Simulation summary

| crystal | symmetry | case | theory | result |
|---|---|---|---|---|
| BaSrO2 | P-6m2 | +1% uniaxial strain along [11-20] | rigid-ion Morse (force field) | E_strain 0.379 meV/atom; uniaxial stress (tension positive) 0.643 GPa |
| Pb4Ga4GeS12 | P-421c | +2.4% biaxial strain in the (001) plane | r2SCAN | E_strain 5.467 meV/atom; mean in-plane stress (negative in compression) 1.417 GPa |
| orthorhombic Al₆NiPtTi₄ | Imm2, #44 | biaxial ε∥ = +1%, (001) plane | EAM (force field) | E_strain 0.963 meV/atom; mean in-plane stress (negative in compression) 0.913 GPa |
| cubic Fe (iron) | Fm3̄m, #225 | [111] axis strained uniaxially by +0.5% | EAM (force field) | E_strain 0.023 meV/atom; uniaxial stress (tension positive) 0.132 GPa |
| hexagonal SnTi₂ | P6₃/mmc, #194 | [112̄0] axis strained uniaxially by -1.5% | HSE06 | E_strain 2.490 meV/atom; uniaxial stress (tension positive) -2.919 GPa |
| tetragonal CuSrSeF | P4/nmm, #129 | biaxial ε∥ = +0.75%, (001) plane | CHGNet 0.3.0 (machine-learned potential) | E_strain 0.408 meV/atom; mean in-plane stress (negative in compression) 0.453 GPa |
| tetragonal Cu₄Sc₃ | I4/mmm, #139 | biaxial ε∥ = -0.8%, (001) plane | SevenNet-0 (machine-learned potential) | E_strain 0.469 meV/atom; mean in-plane stress (negative in compression) -0.586 GPa |
| MnGe | P213 | +2% biaxial strain in the (111) plane | SevenNet-0 (machine-learned potential) | E_strain 5.560 meV/atom; mean in-plane stress (negative in compression) 3.219 GPa |
| NbW2Mo8 | C2/m | -2.4% biaxial strain in the (010) plane, other dimensions held | SevenNet-0 (machine-learned potential) | E_strain 32.33 meV/atom; mean in-plane stress (negative in compression) -14.07 GPa |
| tetragonal CoCr₈ | I4/mmm, #139 | [100] axis strained uniaxially by +1.2% | MEAM (force field) | E_strain 1.121 meV/atom; uniaxial stress (tension positive) 2.496 GPa |
| hexagonal PtPdGe | P6₃mc, #186 | biaxial ε∥ = -1.2%, (0001) plane | MACE-MPA-0 (machine-learned potential) | E_strain 2.499 meV/atom; mean in-plane stress (negative in compression) -2.043 GPa |
| rhombohedral ordered Cd₀.₇₅Zn₀.₂₅S₀.₅Te₀.₅ | R3m, #160 | +1% biaxial strain in (0001), no Poisson relaxation | PET-MAD-S 1.6 (machine-learned potential) | E_strain 1.946 meV/atom; mean in-plane stress (negative in compression) 1.074 GPa |
| tetragonal NiK₃O₂ | P4₂/mnm, #136 | -3% biaxial strain in (110), no Poisson relaxation | PET-OMat-S (machine-learned potential) | E_strain 9.631 meV/atom; mean in-plane stress (negative in compression) -2.533 GPa |
| monoclinic ordered In₀.₈Al₀.₁Ga₀.₁As | Cm, #8 | [010] axis strained uniaxially by -1% | r2SCAN | E_strain 0.759 meV/atom; uniaxial stress (tension positive) -0.869 GPa |
| hexagonal Mn₂Ge | P6₃/mmc, #194 | biaxial ε∥ = +0.75%, (0001) plane | CHGNet 0.3.0 (machine-learned potential) | E_strain 1.087 meV/atom; mean in-plane stress (negative in compression) 1.643 GPa |
| Cd2Zn5Te7 | R3m | +1% biaxial strain in the (0001) plane | PET-OMAD-S (machine-learned potential) | E_strain 1.663 meV/atom; mean in-plane stress (negative in compression) 0.867 GPa |
| V2CrSi6 | C222 | +3% biaxial strain in the (100) plane, other dimensions held | PET-OMat-S (machine-learned potential) | E_strain 30.02 meV/atom; mean in-plane stress (negative in compression) 11.97 GPa |
| orthorhombic ordered In₀.₂₅Al₀.₇₅P₀.₂₅As₀.₇₅ | Pmm2, #25 | [001] axis strained uniaxially by -0.8% | MACE-MPA-0+D3(BJ) (machine-learned potential) | E_strain 0.240 meV/atom; uniaxial stress (tension positive) -0.405 GPa |
| AgCu2 | Cmcm | +4.5% shear strain between [100] and [010] | MACE-MPA-0 (machine-learned potential) | E_strain 4.201 meV/atom; shear stress component 2.118 GPa |
| tetragonal Pd₈Mo | I4/mmm, #139 | biaxial ε∥ = +0.75%, (001) plane | r2SCAN | E_strain 1.075 meV/atom; mean in-plane stress (negative in compression) 1.387 GPa |
| trigonal Zn₂MgO₃ | P3m1, #156 | [112̄0] axis strained by +2.4%, remaining dimensions unchanged | r2SCAN | E_strain 4.361 meV/atom; uniaxial stress (tension positive) 4.858 GPa |
| orthorhombic Ru₂La₂MgLiSi₄ | C222, #21 | biaxial ε∥ = +3%, (001) plane | SevenNet-l3i5 (machine-learned potential) | E_strain 13.11 meV/atom; mean in-plane stress (negative in compression) 3.792 GPa |
| orthorhombic ordered InTe₀.₅Se₀.₅ | Fmmm, #69 | biaxial ε∥ = -0.75%, (010) plane | MACE-MPA-0 (machine-learned potential) | E_strain 0.630 meV/atom; mean in-plane stress (negative in compression) -0.428 GPa |
| monoclinic RhVTi | P2/c, #13 | biaxial ε∥ = +3%, (001) plane | PET-OMAD-S (machine-learned potential) | E_strain 19.00 meV/atom; mean in-plane stress (negative in compression) 7.114 GPa |